At the r²SCAN level, substitutional S on the Si site at the C49-TiSi2(021)/Si(110) interface (1.19×10¹⁴ atoms/cm²) (remark: another sort of site lies lower; the contact is strongly strained; an idealized interface; this method failed its lab check) shows a ΔE(X_Si, layer 2 of C49-TiSi2), referenced to the main interface site of 0.12 eV, a total-energy difference between the dopant on an Si site in the fourth atomic layer of C49-TiSi2 and the dopant at the main interface site of 0.00 eV and a ΔE(X_Si, bulk C49-TiSi2), referenced to the main interface site of 1.37 eV.
According to HSE06, S substituting for Si at the NiSi(001)/Si(001) interface (1.12×10¹⁴ atoms/cm²) (remark: a nearly equal site gives another shift; the contact is strongly strained; an idealized interface; the same calculation in r2SCAN failed its lab check) has an energy with respect to the main interfacial site when replacing Si in the silicon interior of 2.32 eV, a relative energy (Si site in the 3rd Si atomic layer vs. main interface site) of 0.37 eV, a dopant energy on the Si lattice site in the second Si atomic layer from the interface, relative to the primary interface site of 0.00 eV, an energy change on moving the impurity from the main interface site to a substitutional site in the first silicon atomic layer of 0.10 eV and an energy at the Si site in bulk NiSi relative to the main interface site of 1.82 eV.
At the r²SCAN+rVV10 level, AgAlS2(101) [I-42d] with a LiRhO2(10-14) [R-3m] overlayer shows an ideal work of separation (W_sep) of 1.38 J m⁻², a shortest nearest-neighbour distance across the interface of 1.79 Å and a potential step due to the interface dipole of -1.91 eV.
At the r²SCAN+rVV10 with dielectric-dependent hybrid r²SCAN band edges level, P-4m2 Ga2AsP(112) [zincblende (110)] on I-42d ZnSiAs2(110), fit 2 (remark: not checked against measurements) shows a valence band discontinuity ΔEv (positive if higher in Ga2AsP) of -0.06 eV and a conduction band discontinuity ΔEc (positive if higher in Ga2AsP) of 0.01 eV.
According to r²SCAN+rVV10, the Sr-terminated SrHfO3(101)–Pt(001) interface has an interlayer distance at the interface of 2.41 Å.
According to r²SCAN+rVV10, the YPO4(100)–CuZn(110) interface (remark: this method failed a lab check: a work of adhesion's change between two substrates) has a separation work of 0.61 J m⁻², an adhesion energy Wad (capped at twice the metal's surface energy) of 0.61 J m⁻² and a Young's contact angle of 128 degrees.
According to r²SCAN+rVV10 with HSE06 band edges, F-43m SiGe(110) on F-43m HoNiSb(110) (remark: 4f levels left out) has a valence band discontinuity ΔEv (positive if higher in SiGe) of 0.09 eV and a conduction band discontinuity ΔEc (positive if higher in SiGe) of 0.69 eV.
At the r²SCAN+rVV10 level, AgAlTe2(101) [I-42d] with a Nb2C(100) [Pnma] overlayer shows a shortest nearest-neighbour distance across the interface of 2.05 Å and a potential step due to the interface dipole of -1.29 eV.